Simulation summary

[r²SCAN+rVV10] clean (111) surface of nickel, Zn atom (in C2H5Zn; bonded to C, and to 3 Ni of the surface) of the adsorbed product of the step ZnEt2 → ZnEt* + Et*, coverage 1.20 per nm² (remark: the product may have lower forms): Zn-C bond distance = 1.96 Å, min. Zn-Ni bond length (to surface) = 2.44 Å, length of the longest bond from zinc to surface nickel = 2.45 Å, z − z(top heavy atom of the adsorbate-free surface) = 2.0 Å